Calculated properties

[r2SCAN+rVV10] amorphous HfO2 with 6.7 OH per nm², HfCl4 adsorbed on a full inhibitor layer of hexanethiol (bound by HexSH + OH* → C6H13S* + H2O; 4.2 per nm²), 1.19 nm² cell (remark: one patch of a glass that a learned potential made; the adsorbed precursor has a lower state, perhaps behind a barrier): shortest distance from the molecule's Cl to the surface's Hf = 2.77 Å, shortest distance from the molecule's Hf to the surface's O = 2.05 Å, height of the precursor's Hf above the undisturbed layer's top heavy atom = -7.3 Å, net Bader charge of the adsorbed molecule = -0.15 e